polar orthorhombic Hf0.75Zr0.25O2 (space group 29) with cation-site La at 6.25% and compensating O vacancies on 1.56% of the O sublattice, fully relaxed, single Hf23Zr7La2O63 SQS / r2SCAN+rVV10 / average first-shell bond length of La 2.390 Å